Calculated properties

Crystal, Symmetry, Theory, Result
Mg2SrI6, C2/m, r²SCAN + spin-orbit coupling, valence-band spin splitting 0.00 meV; k-linear spin-splitting coefficient of the valence band 0.00 eV Å; conduction-band spin splitting 0.00 meV; CB spin-splitting coefficient α 0.00 eV Å
AlLaSe3, C2/m, r²SCAN + spin-orbit coupling, valence-band spin splitting 0.00 meV; k-linear spin-splitting coefficient of the valence band 0.00 eV Å; conduction-band spin splitting 0.00 meV; CB spin-splitting coefficient α 0.00 eV Å
C4H4ClCuN2S, P-1, r²SCAN + spin-orbit coupling, valence-band spin splitting 0.00 meV; k-linear spin-splitting coefficient of the valence band 0.00 eV Å; conduction-band spin splitting 0.00 meV; CB spin-splitting coefficient α 0.00 eV Å
Lu2SrS4, Pnma, r²SCAN + spin-orbit coupling, valence-band spin splitting 0.00 meV; k-linear spin-splitting coefficient of the valence band 0.00 eV Å; conduction-band spin splitting 0.00 meV; CB spin-splitting coefficient α 0.00 eV Å
PtCaP2O7, Imma, r²SCAN + spin-orbit coupling, valence-band spin splitting 0.00 meV; k-linear spin-splitting coefficient of the valence band 0.00 eV Å; conduction-band spin splitting 0.00 meV; CB spin-splitting coefficient α 0.00 eV Å
VAg2F7, C2/c, r²SCAN + spin-orbit coupling, valence-band spin splitting 0.00 meV; k-linear spin-splitting coefficient of the valence band 0.00 eV Å; conduction-band spin splitting 0.00 meV; CB spin-splitting coefficient α 0.00 eV Å
Cs3K2TcO6, C2/m, r²SCAN + spin-orbit coupling, valence-band spin splitting 0.00 meV; k-linear spin-splitting coefficient of the valence band 0.00 eV Å; conduction-band spin splitting 0.00 meV; CB spin-splitting coefficient α 0.00 eV Å
rhombohedral lanthanum gallium oxide, R-3c, r²SCAN + spin-orbit coupling, valence-band spin splitting 0.00 meV; k-linear spin-splitting coefficient of the valence band 0.00 eV Å; conduction-band spin splitting 0.00 meV; CB spin-splitting coefficient α 0.00 eV Å
PaLiBr6, C2/m, r²SCAN + spin-orbit coupling, valence-band spin splitting 0.00 meV; k-linear spin-splitting coefficient of the valence band 0.00 eV Å; conduction-band spin splitting 0.00 meV; CB spin-splitting coefficient α 0.00 eV Å
KNa(BH4)2, R-3m, r²SCAN + spin-orbit coupling, valence-band spin splitting 0.00 meV; k-linear spin-splitting coefficient of the valence band 0.00 eV Å; conduction-band spin splitting 0.00 meV; CB spin-splitting coefficient α 0.00 eV Å
inverse spinel MgGa2O4, Imma, r²SCAN + spin-orbit coupling, valence-band spin splitting 0.00 meV; k-linear spin-splitting coefficient of the valence band 0.00 eV Å; conduction-band spin splitting 0.00 meV; CB spin-splitting coefficient α 0.00 eV Å
YAgRbBr5, C2/c, r²SCAN + spin-orbit coupling, valence-band spin splitting 0.00 meV; k-linear spin-splitting coefficient of the valence band 0.00 eV Å; conduction-band spin splitting 0.00 meV; CB spin-splitting coefficient α 0.00 eV Å
Cs3GeAsSe5, P21/c, r²SCAN + spin-orbit coupling, valence-band spin splitting 0.00 meV; k-linear spin-splitting coefficient of the valence band 0.00 eV Å; conduction-band spin splitting 0.00 meV; CB spin-splitting coefficient α 0.00 eV Å
GaK3Sb2, Ibam, r²SCAN + spin-orbit coupling, valence-band spin splitting 0.00 meV; k-linear spin-splitting coefficient of the valence band 0.00 eV Å; conduction-band spin splitting 0.00 meV; CB spin-splitting coefficient α 0.00 eV Å
PdS2O5, Cmcm, r²SCAN + spin-orbit coupling, valence-band spin splitting 0.00 meV; k-linear spin-splitting coefficient of the valence band 0.00 eV Å; conduction-band spin splitting 0.00 meV; CB spin-splitting coefficient α 0.00 eV Å
Bi3TlO4I2, Amm2, r²SCAN + spin-orbit coupling, valence-band spin splitting 14 meV; k-linear spin-splitting coefficient of the valence band 0.34 eV Å; conduction-band spin splitting 120 meV; CB spin-splitting coefficient α 1.3 eV Å
BeRbI3, C2/m, r²SCAN + spin-orbit coupling, valence-band spin splitting 0.00 meV; k-linear spin-splitting coefficient of the valence band 0.00 eV Å; conduction-band spin splitting 0.00 meV; CB spin-splitting coefficient α 0.00 eV Å
SrGe2O5, Cmce, r²SCAN + spin-orbit coupling, valence-band spin splitting 0.00 meV; k-linear spin-splitting coefficient of the valence band 0.00 eV Å; conduction-band spin splitting 0.00 meV; CB spin-splitting coefficient α 0.00 eV Å
Tl3SbS4, P-1, r²SCAN + spin-orbit coupling, valence-band spin splitting 0.00 meV; k-linear spin-splitting coefficient of the valence band 0.00 eV Å; conduction-band spin splitting 0.00 meV; CB spin-splitting coefficient α 0.00 eV Å
Ba2PbZrO6, Fm-3m, r²SCAN + spin-orbit coupling, valence-band spin splitting 0.00 meV; k-linear spin-splitting coefficient of the valence band 0.00 eV Å; conduction-band spin splitting 0.00 meV; CB spin-splitting coefficient α 0.00 eV Å
rubidium cyanate, Ima2, r²SCAN + spin-orbit coupling, valence-band spin splitting 0.00 meV; conduction-band spin splitting 0.00 meV
RbBiSiS4, P21/c, r²SCAN + spin-orbit coupling, valence-band spin splitting 0.00 meV; k-linear spin-splitting coefficient of the valence band 0.00 eV Å; conduction-band spin splitting 0.00 meV; CB spin-splitting coefficient α 0.00 eV Å
RbAlBP2O8(OH), P21/c, r²SCAN + spin-orbit coupling, valence-band spin splitting 0.00 meV; k-linear spin-splitting coefficient of the valence band 0.00 eV Å; conduction-band spin splitting 0.00 meV; CB spin-splitting coefficient α 0.00 eV Å
CdCs4Sb2, R-3m, r²SCAN + spin-orbit coupling, valence-band spin splitting 0.00 meV; k-linear spin-splitting coefficient of the valence band 0.00 eV Å; conduction-band spin splitting 0.00 meV; CB spin-splitting coefficient α 0.00 eV Å
C12H10N2O7S2Zn2, P-1, r²SCAN + spin-orbit coupling, valence-band spin splitting 0.00 meV; k-linear spin-splitting coefficient of the valence band 0.00 eV Å; conduction-band spin splitting 0.00 meV; CB spin-splitting coefficient α 0.00 eV Å
RhGeTe, P2_1, r²SCAN + spin-orbit coupling, valence-band spin splitting 240 meV; conduction-band spin splitting 32 meV; CB spin-splitting coefficient α 0.37 eV Å
C38H34N6O2, P-1, r²SCAN + spin-orbit coupling, valence-band spin splitting 0.00 meV; k-linear spin-splitting coefficient of the valence band 0.00 eV Å; conduction-band spin splitting 0.00 meV; CB spin-splitting coefficient α 0.00 eV Å
Ir2TaYSb2, Pmn2_1, r²SCAN + spin-orbit coupling, valence-band spin splitting 9 meV; k-linear spin-splitting coefficient of the valence band 0.15 eV Å; conduction-band spin splitting 170 meV; CB spin-splitting coefficient α 1.2 eV Å
AuNa5Se12, P2_1, r²SCAN + spin-orbit coupling, valence-band spin splitting 19 meV; conduction-band spin splitting 4 meV
La3AsO7, Cmcm, r²SCAN + spin-orbit coupling, valence-band spin splitting 0.00 meV; k-linear spin-splitting coefficient of the valence band 0.00 eV Å; conduction-band spin splitting 0.00 meV; CB spin-splitting coefficient α 0.00 eV Å
YNaP4O12, P2_1/c, r²SCAN + spin-orbit coupling, valence-band spin splitting 0.00 meV; k-linear spin-splitting coefficient of the valence band 0.00 eV Å; conduction-band spin splitting 0.00 meV; CB spin-splitting coefficient α 0.00 eV Å
Cd3PCl3, Pnma, r²SCAN + spin-orbit coupling, valence-band spin splitting 0.00 meV; k-linear spin-splitting coefficient of the valence band 0.00 eV Å; conduction-band spin splitting 0.00 meV; CB spin-splitting coefficient α 0.00 eV Å